DFT results

## Pb2TiO6 (C222)
PBEsol results
remark: doubtful
average electron effective mass: 1.74 m_0